Calculated properties

Task: estimate the ωB97X-D3(BJ) result for gaseous Cu(acac)(thf) (name: (acetylacetonato)(tetrahydrofuran)copper).
Answer: shortest Cu–O bond length (central atom to ligand) 1.906 Å, longest Cu(center)–O(ligand) distance 2.088 Å, narrowest O–Cu–O angle 98 degrees and largest oxygen–copper–oxygen bond angle 160 degrees